DFT results

Formula & Space group & Theory & Remark & Formation energy [eV per atom] \\
\hline
NaSbS3 & R3c & PET-OMAD-S (machine-learned potential) & - & -0.30 \\
Y$_2$TbO$_4$Cl & P4/mmm & SevenNet-0 (machine-learned potential) & - & -3.28 \\
Sb$_2$GaP$_2$As & P3m1 & PBE+D3(BJ) & doubtful: it relaxed to a cell whose proportions differ from the given one's by over 8% & 0.17 \\
ordered W$_{0.75}$Mo$_{0.25}$Se$_{0.5}$Te$_{1.5}$ & Pm & PBE+D3(BJ) & - & -0.21 \\
ordered Ge$_{0.5}$Si$_{0.5}$S$_2$ & P$\bar{4}$m2 & SevenNet-l3i5+D3(BJ) (machine-learned potential) & - & -0.54 \\
W3Ag & R-3m & DFT-PBE & doubtful: it includes the strain energy of another functional's geometry & 0.49 \\
D022 Al$_3$Nb & I4/mmm & DFT-PBE & - & -0.43 \\
Al4N2PAs & Pm & DFT-PBEsol & - & -0.62 \\
Li6CoAs2 & P-62m & PET-OMat-S (machine-learned potential) & - & -0.25 \\
MnCrO$_4$ & Cmmm & DFT (r2SCAN) & doubtful: it includes the strain energy of another functional's geometry & -2.07 \\
NaK$_5$Se$_3$ & P$\bar{6}$2m & DFT (r2SCAN) & - & -1.12 \\
AuCu3As2 & P-4m2 & SCAN & doubtful: it includes the strain energy of another functional's geometry & 0.05 \\
PtZrAs$_2$Br$_2$ & Pm & rev-vdW-DF2 & - & -0.74 \\
TiTaNb2Ru4 & Amm2 & DFT-PBE & doubtful: it includes the strain energy of another functional's geometry & -0.35 \\
SnHf$_3$O$_8$ & P$\bar{4}$3m & MACE-MPA-0+D3(BJ) (machine-learned potential) & - & -3.27 \\
MoTeSe & P3m1 & MACE-MPA-0 (machine-learned potential) & doubtful: it includes the strain energy of another functional's geometry & -0.30 \\